Compound; Space group; System; Functional; Remark; Result
Al4SiO8; C2/m, monoclinic; (20-1) face, O termination above Al; r2SCAN meta-GGA; -; out-of-plane displacement of outer oxygen atoms (positive away from the slab centre) 0.02 Å
ordered MgTe0.75S0.25; Pmn21, orthorhombic; (010) face, Mg termination above Te; r²SCAN+rVV10; -; calculated surface band gap 3.07 eV
BaY2NiO5; Immm, orthorhombic; (010) face, 2 O termination above BaY2NiO; r²SCAN+U; -; out-of-plane displacement of outer oxygen atoms (positive away from the slab centre) -0.53 Å
Ga4SnSb2Se; I-42m, tetragonal; F_Se defect, at the chemical potential limit most favorable to the defect; r²SCAN+rVV10 with HSE06 band edges; further charges may be stable; E_form (EF at midgap) 1.60 eV